Calculated properties

compound	space group	system	method	remark	isotropic ¹⁷O hyperfine coupling a [MHz]	axial ¹⁷O hyperfine coupling b (A∥ = a + 2b) [MHz]	quadrupole coupling eQVzz/h of ¹⁷O [MHz]	field-gradient asymmetry η	net spin on the atom (in its Voronoi cell) [electrons]	net p spin on the atom (in its PAW sphere) [electrons]
MgO	Fm-3m	Ga on Mg's site next to Li on Mg's site, charge +1, spin 1/2, about Cs symmetry, nucleus: O with 6 Mg at 2.07 to 2.13 Å, 2.94 Å from the atom with the most spin, mean of 2 alike	hybrid DFT (HSE06)	HSE06, which gave the structure, may spread the hole too far	-1.48	-4.99	-0.67	0.47	0.028	0.025